Simulation summary

[r2SCAN] Cu5In (space group #189), Cd replacing In (Cd_In), site fraction 1/6: cell length a = 4.593 angstrom, c = 4.268 angstrom, avg. dopant–NN distance (12 neighbors) = 2.673 angstrom, relative change in mean atomic volume = -0.155 %
[r2SCAN] Zn2SiO4 phase II, Ti replacing Si (Ti_Si), site fraction 1/4: cell length a = 7.034 angstrom, c = 6.565 angstrom, avg. dopant–NN distance (4 neighbors) = 1.820 angstrom, relative change in mean atomic volume = 2.537 %